First-principles data

| crystal | symmetry | theory | mean distance from the Hg site to its 2 nearest neighbours [Å] |
|---|---|---|---|
| Hg2P3 | C2/m | DFT (PBEsol) | 2.644 |